GGA-PBE predicts that BiNiY (space group #216) (constrained to the YPtBi lattice) has a lowest zone-center optical phonon frequency (negative if imaginary) of 106.8 cm-1.
GGA-PBEsol gives AlScO3 (space group #161) (-1.2% axial strain in the [0001] direction) a lowest zone-center optical phonon frequency (negative if imaginary) of 237.4 cm-1, a mean high-frequency relative permittivity of 4.264, an orientationally averaged refractive index in the long-wavelength limit of 2.065 and a birefringence Δn (ne − no) of -0.072.
PET-MAD-S 1.6 (machine-learned potential) gives Zn2SrP2 (space group #164) (+3% shear, axes [11-20] and [0001]) a lowest zone-center optical phonon frequency (negative if imaginary) of 91.64 cm-1.
PET-OMat-S (machine-learned potential) predicts that Ni3Pt5Ge2Si6 (space group #6) has a lowest zone-center optical phonon frequency (negative if imaginary) of 51.81 cm-1.
PBE+D3(BJ) predicts that rhombohedral Bi2Se3 (biaxially strained by +1.6% in the (0001) plane, cell otherwise fixed) has a lowest zone-center optical phonon frequency (negative if imaginary) of 41.83 cm-1.
r²SCAN predicts that fluorite-type Sn2Pt (constrained to the PtIn2 lattice) has a lowest zone-center optical phonon frequency (negative if imaginary) of 140.5 cm-1.
GGA-PBEsol predicts that Al5As4Sb (space group I-4m2) has a lowest zone-center optical phonon frequency (negative if imaginary) of 57.07 cm-1.
EAM (force field) predicts that purple plague (AuAl2) has a lowest zone-center optical phonon frequency (negative if imaginary) of 166.5 cm-1.
GGA-PBEsol gives GeTiO4 (space group #65) (remark: doubtful) a lowest zone-center optical phonon frequency (negative if imaginary) of 118.5 cm-1.
GFN1-xTB (tight binding) gives HfSi5N8 (space group #216) a lowest zone-center optical phonon frequency (negative if imaginary) of 148.0 cm-1.
GGA-PBE predicts that Al4RhIr3 (space group #229) has a lowest zone-center optical phonon frequency (negative if imaginary) of 120.3 cm-1.
MACE-MPA-0 (machine-learned potential) predicts that GaIr3 (space group #221) has a lowest zone-center optical phonon frequency (negative if imaginary) of 55.75 cm-1.
PET-OMat-S (machine-learned potential) gives MnCr2Co (space group P3m1) a lowest zone-center optical phonon frequency (negative if imaginary) of -61.33 cm-1.
MACE-MPA-0+D3(BJ) (machine-learned potential) predicts that ScInO3 (space group R3c) has a lowest zone-center optical phonon frequency (negative if imaginary) of 139.8 cm-1.
PET-OMAD-S (machine-learned potential) gives Sc4InYN6 (space group Cm) a lowest zone-center optical phonon frequency (negative if imaginary) of 118.7 cm-1.
r²SCAN predicts that PtIr (space group #166) (under biaxial strain of +3% in the (10-10) plane) has a lowest zone-center optical phonon frequency (negative if imaginary) of 93.59 cm-1.
MACE-MPA-0 (machine-learned potential) gives Be3InPBi2 (space group #187) (remark: doubtful: it relaxed to a cell whose proportions differ from the given one's by over 8%) a lowest zone-center optical phonon frequency (negative if imaginary) of -271.0 cm-1.
SevenNet-l3i5 (machine-learned potential) predicts that AgCs3S (space group #194) (remark: doubtful: it relaxed to a cell whose proportions differ from the given one's by over 8%) has a lowest zone-center optical phonon frequency (negative if imaginary) of -36.67 cm-1.
CHGNet 0.3.0+D3(BJ) (machine-learned potential) gives α-LiAlO2 (space group R-3m) (+2.4% uniaxial strain along [1-100], other dimensions held) a lowest zone-center optical phonon frequency (negative if imaginary) of 227.2 cm-1.
PBE+D3(BJ) predicts that AuSbS2 (space group #99) (+2.4% axial strain in the [110] direction) has a lowest zone-center optical phonon frequency (negative if imaginary) of 57.14 cm-1.
GGA-PBEsol predicts that InBaBO3F2 (space group #190) has a lowest zone-center optical phonon frequency (negative if imaginary) of 66.47 cm-1.
PET-OMat-S (machine-learned potential) predicts that Zn5S3Te2 (space group #119) has a lowest zone-center optical phonon frequency (negative if imaginary) of 44.52 cm-1.
PET-OMat-S (machine-learned potential) predicts that La3CoBr3 (space group Pm-3m) has a lowest zone-center optical phonon frequency (negative if imaginary) of -48.13 cm-1.
GGA-PBE gives a 2D sheet of SnSe2 a lowest zone-center optical phonon frequency (negative if imaginary) of 105.4 cm-1.